film of I4/m Ta4N5(001) on Fdd2 TiP2S6(110) / r2SCAN+rVV10 / d_min (film–substrate): 2.50 Å / interface dipole (ID): -2.37 eV
Pna21 MgSiN2(010)/R-3m Sb2Te2Se(0001) interface / r2SCAN+rVV10 with HSE06 band edges / valence band offset Ev(MgSiN2) − Ev(Sb2Te2Se): -1.67 eV / conduction band offset Ec(MgSiN2) − Ec(Sb2Te2Se): 3.71 eV
film of I4/mmm TiAl3(101) on Fm-3m Au(111) / r2SCAN+rVV10 / work of interfacial separation: 3.29 J m-2 / d_min (film–substrate): 2.50 Å / contact potential difference: -0.815 eV
monolayer SnS on VS2 / r2SCAN+rVV10 with HSE06 band edges (remark: this method failed a lab check: a barrier's change between two contacts, against spectra) / Schottky barrier Φn: 1.79 eV / Schottky barrier Φp: 0.349 eV
film of Pm-3m FeCo(110) on F-43m AlP(110) / r2SCAN+rVV10 (remark: this method failed a lab check: work of separation) / work of interfacial separation: 2.72 J m-2
interface of SrSn0.25Ti0.75O3 with SrTiO3 on SrTiO3(001) / a dielectric-dependent hybrid + SOC / valence band offset Ev(SrSn0.25Ti0.75O3) − Ev(SrTiO3): -0.297 eV / calculated Eg(SrSn0.25Ti0.75O3): 3.81 eV / calculated Eg(SrTiO3): 3.45 eV
orthorhombic ZnAlAsS [Pmn21, #31] / r2SCAN meta-GGA / net magnetic moment μ: 0.00 μB per atom
NiAl(110)/V-terminated V2AlC(0001) (211 MAX type) interface / r2SCAN+rVV10 / work of separation (WoS): 4.44 J m-2 / effective work of adhesion min(W_sep, 2γ_metal): 4.00 J m-2 / equilibrium contact angle: 0 deg / equilibrium interfacial distance d0: 2.14 Å